DFT (PBEsol) run on Sc₂SeP (P6₃/mmc, No. 194) finished: density of states within about 0.2 eV of the Fermi level = 0.453 states/eV per atom, shear modulus (Hill average) = 66.78 GPa, Young's modulus (Hill average) = 163.2 GPa, elastic constant C11 = 169.1 GPa, elastic constant C12 = 53.72 GPa, elastic constant C13 = 62.71 GPa
r2SCAN meta-GGA run on Ti4MoPd3 (P4/mmm) finished: density of states within about 0.2 eV of the Fermi level = 1.102 states/eV per atom
PBEsol+SOC run on Ta2AlCo5 (C222) finished: density of states within about 0.2 eV of the Fermi level = 0.962 states/eV per atom, largest spin moment on one atom = 0.920 μB, largest orbital moment on one atom, in size = 0.059 μB
PBEsol+SOC run on Hf3VN4 (Pmmm) (remark: doubtful: the run may have ended in a false, metastable or unconverged electronic or spin state) finished: density of states within about 0.2 eV of the Fermi level = 0.495 states/eV per atom, largest spin moment on one atom = 0.001 μB
DFT (PBEsol) run on LiAgZnIn (F4̄3m, No. 216), lattice parameters set to PdAgZnIn values finished: density of states within about 0.2 eV of the Fermi level = 0.244 states/eV per atom, mean Fermi velocity = 12.56 10⁵ m/s
r2SCAN meta-GGA run on Ca2HfNbSb4 (P2/m) finished: density of states within about 0.2 eV of the Fermi level = 0.525 states/eV per atom
rMS-RPBEl run on MgYSn₂ (P4/mmm, No. 123), +1.5% shear deformation between [001] and [110] finished: density of states within about 0.2 eV of the Fermi level = 0.461 states/eV per atom, mean Fermi velocity = 7.151 10⁵ m/s, energy relative to the unstrained cell = 0.525 meV/atom, shear stress = 0.440 GPa
LAK run on CaIr₂SiSn (I4mm, No. 107) finished: density of states within about 0.2 eV of the Fermi level = 0.268 states/eV per atom
MS-B86bl run on GeSi3 (Cc), -1.5% uniaxial strain along [100] finished: density of states within about 0.2 eV of the Fermi level = 0.064 states/eV per atom
BEEF-vdW run on Al₂BiSbTe₄ (P2/m, No. 10) finished: density of states within about 0.2 eV of the Fermi level = 0.415 states/eV per atom
DFT-LDA run on AuAs (Cmcm) finished: density of states within about 0.2 eV of the Fermi level = 0.361 states/eV per atom, mean Fermi velocity = 6.523 10⁵ m/s
revTPSS run on ScInBiO2 (I4mm) finished: density of states within about 0.2 eV of the Fermi level = 0.209 states/eV per atom
LDA (VWN) run on Zr₂SSe₂Te (P3m1, No. 156) finished: density of states within about 0.2 eV of the Fermi level = 0.219 states/eV per atom
BEEF-vdW run on YRuAl (P6̄m2, No. 187), lattice parameters set to YRuGa values finished: density of states within about 0.2 eV of the Fermi level = 0.679 states/eV per atom, mean Fermi velocity = 4.679 10⁵ m/s
r²SCAN+SOC run on HgHf₂Ti (P4/mmm, No. 123) (remark: doubtful) finished: density of states within about 0.2 eV of the Fermi level = 0.974 states/eV per atom
DFT (PBEsol) run on CSi2 (I-4m2) finished: density of states within about 0.2 eV of the Fermi level = 0.219 states/eV per atom, shear modulus (Hill average) = 71.93 GPa, Young's modulus (Hill average) = 187.1 GPa, elastic constant C11 = 212.2 GPa, elastic constant C12 = 107.3 GPa, elastic constant C13 = 125.0 GPa
DFT-LDA run on W₄MoC₅ (Amm2, No. 38) finished: density of states within about 0.2 eV of the Fermi level = 0.163 states/eV per atom
rMS-RPBEl run on TiTaMnNi (F4̄3m, No. 216), lattice parameters set to TiTaMnIr values finished: density of states within about 0.2 eV of the Fermi level = 1.015 states/eV per atom, mean Fermi velocity = 2.469 10⁵ m/s, spin polarisation near the Fermi level = -24.34 %, largest spin moment on one atom = 0.527 μB
DFT (PBEsol) run on NbZrTa₂Si₂ (Fmm2, No. 42) finished: density of states within about 0.2 eV of the Fermi level = 0.619 states/eV per atom, shear modulus (Hill average) = 121.3 GPa, Young's modulus (Hill average) = 301.4 GPa, Drude plasma energy (mean over directions) = 3.979 eV, resistivity times mean free path, ρλ (mean over directions) = 13.18 10⁻¹⁶ Ω m², Poisson's ratio (Hill average) = 0.242
WC run on ZrInSe (P4/nmm, No. 129) finished: density of states within about 0.2 eV of the Fermi level = 0.519 states/eV per atom
DFT-LDA run on PtRh₂ (Cmcm, No. 63) finished: density of states within about 0.2 eV of the Fermi level = 1.871 states/eV per atom
rSCAN run on HfZrN₂ (R3̄m, No. 166) finished: density of states within about 0.2 eV of the Fermi level = 0.306 states/eV per atom, mean Fermi velocity = 8.405 10⁵ m/s, energy relative to the P63/mmc structure = 48.30 meV/atom
r2SCAN meta-GGA run on V2W3 (R-3m) finished: density of states within about 0.2 eV of the Fermi level = 0.535 states/eV per atom, Drude plasma energy (mean over directions) = 5.836 eV, Drude plasma energy (in the basal plane) = 6.006 eV, Drude plasma energy (along c) = 5.480 eV, resistivity times mean free path, ρλ (in the basal plane) = 9.290 10⁻¹⁶ Ω m², resistivity times mean free path, ρλ (along c) = 11.26 10⁻¹⁶ Ω m²
DFT (PBEsol) run on Pt₃Au₂Cu (P3̄m1, No. 164) finished: density of states within about 0.2 eV of the Fermi level = 0.553 states/eV per atom
HISS+SOC run on TaRuN₂ (Pmm2, No. 25) finished: density of states within about 0.2 eV of the Fermi level = 0.194 states/eV per atom, mean Fermi velocity = 5.393 10⁵ m/s
HISS+SOC run on CaIrRuSn₂ (I4̄m2, No. 119) finished: density of states within about 0.2 eV of the Fermi level = 0.365 states/eV per atom
MS-B86bl run on Ti₃Pt (Pm3̄n, No. 223), (111)-plane biaxial strain: +2%, cell clamped out of plane finished: density of states within about 0.2 eV of the Fermi level = 1.272 states/eV per atom, energy relative to the unstrained cell = 12.49 meV/atom, mean in-plane stress, positive in tension = 6.767 GPa
r2SCAN meta-GGA run on Y₃SbTe₂ (P3̄m1, No. 164) finished: density of states within about 0.2 eV of the Fermi level = 0.482 states/eV per atom, Drude plasma energy (mean over directions) = 4.829 eV, Drude plasma energy (in the basal plane) = 4.865 eV, Drude plasma energy (along c) = 4.755 eV, resistivity times mean free path, ρλ (mean over directions) = 16.18 10⁻¹⁶ Ω m², resistivity times mean free path, ρλ (in the basal plane) = 15.94 10⁻¹⁶ Ω m²
r²SCAN+SOC run on TaVGe2Si2 (Amm2) finished: density of states within about 0.2 eV of the Fermi level = 0.338 states/eV per atom
r2SCAN meta-GGA run on Sc₄InAl (P6̄m2, No. 187), +4.5% shear deformation between [0001] and [11̄00] finished: density of states within about 0.2 eV of the Fermi level = 1.259 states/eV per atom, energy relative to the unstrained cell = 6.934 meV/atom, shear stress = 2.228 GPa
WC run on TaPt (Cmcm, No. 63) finished: density of states within about 0.2 eV of the Fermi level = 0.903 states/eV per atom, mean Fermi velocity = 3.178 10⁵ m/s
DFT (PBEsol) run on Cu2GeTe3 (Imm2) finished: density of states within about 0.2 eV of the Fermi level = 0.176 states/eV per atom